Calculated properties

At the DFT-PBEsol level, BeCuAgSnTe4 [I-4] shows a formation energy of -0.15 eV/atom.
At the DFT-r2SCAN level, Fe3VSe4 [P-43m] (remark: doubtful) shows a formation energy of -0.50 eV/atom.
At the PET-OMat-S+D3(BJ) (machine-learned potential) level, AgCaTeI [R-3m] shows a formation energy of -1.15 eV/atom.
At the AM05 level, TiTaGe2Si2 [Amm2] (remark: doubtful: it includes the strain energy of another functional's geometry) shows a formation energy of -0.40 eV/atom.